Computed values

Q: What does GFN1-xTB (tight binding) give for In4P3Sb (Amm2) (-0.75% biaxial strain in the (100) plane)?
A: The lowest zone-centre optic mode frequency (negative when imaginary) is -33.09 1/cm.

Q: What does GGA-PBEsol give for SnRu (Pm-3m)?
A: The modulus of rigidity (Hill average) is 69.05 GPa, the E_Hill is 185.1 GPa, the single-crystal elastic constant C11 is 327.3 GPa, the single-crystal elastic constant C12 is 126.0 GPa, the single-crystal elastic constant C44 is 53.43 GPa and the highest phonon frequency at q = 0 for the cell used in the calculation is 224.0 1/cm.